1. tetragonal MnCrVO₆ (manganese chromium vanadium oxide) (P4̄2₁m), double counting: following, bands: r2scan, kelvin: 600, wavelength: 633: r2SCAN+DMFT at 600 K with no U on the anions, paramagnetic, at long wavelengths long-wavelength refractive index from DMFT 3.03
2. beta-manganese dioxide, double counting: following, bands: pbesol, kelvin: 600, wavelength: 633: PBEsol+DMFT at 600 K with no U on the anions, paramagnetic, at long wavelengths long-wavelength refractive index from DMFT 3.10 [measured: MnO2 (pyrolusite, P42/mnm): refractive index 2.4 (at 589 nm)]
3. columbite-type NiV2O6 (Pbcn): r2SCAN+DMFT at 600 K with no U on the anions, paramagnetic, at long wavelengths long-wavelength refractive index from DMFT 2.67
4. orthorhombic CoRhIrS₄ (cobalt rhodium iridium sulfide) (Imma), double counting: following, bands: r2scan, kelvin: 600, wavelength: 633: r2SCAN+DMFT at 600 K with no U on the anions, paramagnetic, at long wavelengths long-wavelength refractive index from DMFT 4.24
5. α-ferric oxide, u: 5.0, double counting: following, bands: pbesol, kelvin: 600, wavelength: 633: PBEsol+DMFT at 600 K with U = 5 eV and no U on the anions, paramagnetic, at long wavelengths long-wavelength refractive index from DMFT 2.17 [measured: Fe2O3 (hematite, R-3c): refractive index 2.988]
6. orthorhombic Ni₇O₈ (nickel oxide) (Cmmm), double counting: following, bands: r2scan, kelvin: 600, wavelength: 633: r2SCAN+DMFT at 600 K with a U on the anions, paramagnetic, at long wavelengths long-wavelength refractive index from DMFT 2.09
7. La3TiO6 (Cmc21): r2SCAN+DMFT at 600 K with no U on the anions, paramagnetic, at long wavelengths long-wavelength refractive index from DMFT 2.41
8. Nb6V3O11 (P-3m1), double counting: following, bands: r2scan, kelvin: 600, wavelength: 633: r2SCAN+DMFT at 600 K with no U on the anions, paramagnetic, at long wavelengths long-wavelength refractive index from DMFT 3.31
9. rock-salt nickel oxide, double counting: fixed, bands: r2scan, kelvin: 600, wavelength: 633: r2SCAN+DMFT at 600 K with no U on the anions and a fixed double counting, paramagnetic, at long wavelengths long-wavelength refractive index from DMFT 2.92 [measured: NiO (Fm-3m): refractive index 2.37 (293 K)]
10. rutile iron dioxide, double counting: following, bands: pbesol, kelvin: 600, wavelength: 633: PBEsol+DMFT at 600 K with no U on the anions, paramagnetic, at long wavelengths long-wavelength refractive index from DMFT 3.87
11. orthorhombic Nb₂VO₄ (niobium vanadium oxide) (Pbcn): r2SCAN+DMFT at 600 K with no U on the anions, paramagnetic, at long wavelengths long-wavelength refractive index from DMFT 3.03
12. CrVO4-type iron vanadate, double counting: following, bands: pbesol, kelvin: 600, wavelength: 633: PBEsol+DMFT at 600 K with no U on the anions, paramagnetic, at long wavelengths long-wavelength refractive index from DMFT 2.28
13. orthorhombic iron(II) oxide (FeO) (Ama2), double counting: following, bands: pbesol, kelvin: 600, wavelength: 633: PBEsol+DMFT at 600 K with no U on the anions, paramagnetic, at long wavelengths long-wavelength refractive index from DMFT 2.10 [measured: FeO (Fm-3m): refractive index 2.32 (at 589 nm, approximate value)]
14. monoclinic NbMoO₄ (niobium molybdenum oxide) (P2/c): r2SCAN+DMFT at 600 K with no U on the anions, paramagnetic, at long wavelengths long-wavelength refractive index from DMFT 2.67